Computed values

According to SG4, a (101)-oriented tetragonal Nb5Se4 surface in I4/m, No. 87 (12.9 Å thick layer) has a density of states within about 0.2 eV of the Fermi level of 0.623 states/eV per atom.

At the r²SCAN level, HfGe in Cmcm shows a density of states within about 0.2 eV of the Fermi level of 0.325 states/eV per atom and a mean Fermi velocity of 4.625 10⁵ m/s.